Calculated properties

| Compound | Space group | Case | Theory | Remark | Result | expt. |
|---|---|---|---|---|---|---|
| SiBrCl2 | No. 12 | - | rev-vdW-DF2 | - | calculated density 2.44 g/cm3; E_hull (compound itself excluded from the hull) 19 meV per atom | - |
| phi-Mn3Al10 | - | (10-13)-oriented surface | DFT (r2SCAN) | - | surface formation energy 1.47 J m⁻² | - |
| TaMoO5 | C2/c | - | r2SCAN+DMFT at 600 K, paramagnetic | - | max. long-lived local moment mz (DMFT, PM phase) 0.93 Bohr magnetons | - |
| Lu2Mn2O7 | Fd-3m | - | r2SCAN+U | - | reductive stability limit versus lithium metal 2.88 V; theoretical Li capacity of the first reduction plateau 62 mAh/g | - |
| Hf3Nb2B6 | No. 65 | - | DFT (r2SCAN) | - | calculated density 10.31 g/cm3; E_hull (compound itself excluded from the hull) 7 meV per atom; cohesive energy 7.18 eV atom⁻¹; DOS at EF 0.25 per eV per atom | - |
| elpasolite K2LiAlF6 | - | - | DFT (r2SCAN) | - | calculated density 3.15 g/cm3; E_hull (compound itself excluded from the hull) -34 meV per atom; cohesive energy 4.71 eV atom⁻¹ | K2LiAlF6 (high-temperature form, P3m1): density 2.996 g/cm³ (single crystal, directly measured density) |
| double perovskite Sr2CoTeO6 | - | - | r2SCAN+U | - | average volume per atom 12.6 Å³/atom | - |
| Ag3MoTe4 | No. 215 | - | r2SCAN+rVV10 | - | theoretical energy gap 0.00 eV | - |
| CsPr(TeO3)2 | No. 164 | - | r2SCAN+rVV10 | - | calculated density 4.03 g/cm3 | - |
| ThBi | Pm-3m | - | DFT (r2SCAN) | - | enthalpy of formation -0.66 eV atom⁻¹ | - |
| Sb8Se3 | No. 166 | - | r2SCAN+rVV10 | - | average volume per atom 29.2 Å³/atom | - |
| Mn5(TeO3)4Cl2 | P21/c | - | r2SCAN+U+rVV10 | - | B0 41 GPa | - |
| wülfingite (Zn(OH)2) | - | (012)-oriented surface | r2SCAN+rVV10 | - | surface formation energy 0.78 J m⁻² | - |
| Pb2Bi2Po2S3 | P-3m1 | - | r2SCAN+rVV10 | - | calculated density 8.27 g/cm3; E_hull (compound itself excluded from the hull) 1 meV per atom; cohesive energy 3.25 eV atom⁻¹ | - |
| CaFe2Si4O12 | No. 5 | - | r2SCAN+U | - | maximum atomic magnetic moment μ_max 4.06 Bohr magnetons; magnetization 0.00 T; energetic preference for ferromagnetism over the lowest-lying alternative ordering -8 meV per magnetic atom | - |
| Sr3Ta2O7 | I4/mmm | - | DFT (r2SCAN) | - | B0 164 GPa | - |
| FeSiB | No. 63 | double counting: fixed, bands: pbesol, kelvin: 600 | PBEsol+DMFT at 600 K with a fixed double counting | - | share of the density of states projected onto magnetic ions at the poorer gap edge in dynamical mean-field theory (0 if there is no gap or a wide band sets it) 0.00 %; average long-lived magnetic moment of the Fe atoms from DMFT 0.62 Bohr magnetons | - |
| Sr2ZnTeO6 | No. 12 | - | DFT (r2SCAN) | - | average volume per atom 12.6 Å³/atom | - |
| CuScS2 | No. 156 | - | r2SCAN+rVV10 | - | shear modulus of elasticity 41 GPa; elastic modulus (E) 107 GPa | - |
| InAl2N3 | No. 36 | - | DFT (r2SCAN) | - | enthalpy of formation -1.11 eV atom⁻¹ | - |
| GaMoF6 | No. 148 | - | r2SCAN+U | - | B0 34 GPa | - |
| CuBe2GaSe4 | I-42m | - | DFT (r2SCAN) | - | enthalpy of formation -0.73 eV atom⁻¹ | - |
| LiGaGe-type LiZnSb | - | - | AFQMC on cohesion (with the RPA's size correction) | - | cohesive energy from auxiliary-field quantum Monte Carlo 2.34 eV atom⁻¹; correlation share of E_coh 55 % | - |
| ScNbSi | No. 62 | - | DFT (r2SCAN) | the magnetic order is undecided | magnetization M 0.19 μB/atom | - |
| cubic BAs | No. 216 | - | r2SCAN+rVV10 | - | magnetization M 0.00 μB/atom | - |
| LiScSiO4 | Pnma | - | DFT (r2SCAN) | - | B0 113 GPa | bulk modulus 118 GPa (olivine, single crystal, 300 K, isothermal, K' fixed at 4, high-pressure X-ray diffraction) |
| NaGaO2 | No. 33 | - | hybrid DFT (HSE06) | - | theoretical smallest direct band-gap energy Eg,dir 4.66 eV | - |
| pyrochlore In2Ir2O7 | - | - | DFT (r2SCAN) | - | magnetization M 0.18 μB/atom | - |
| cubic ZrO2 | Fm-3m | - | diffusion Monte Carlo on cohesion (with LDA's fixed nodes, against r2SCAN) | - | change in cohesive energy on going from DFT to diffusion QMC 0.04 eV atom⁻¹ | - |
| CaIr3Si2 | Imma | (011) surface | DFT (r2SCAN) | - | vacuum work function 3.23 eV | - |
| RaSn | No. 63 | - | the RPA on formation and cohesion (on r2SCAN's orbitals) | - | cohesive energy in the random-phase approximation 3.03 eV atom⁻¹ | - |
| MgZn2-type TiZn2 | - | (11-21)-oriented surface | DFT (PBEsol) | - | surface formation energy 1.88 J m⁻² | - |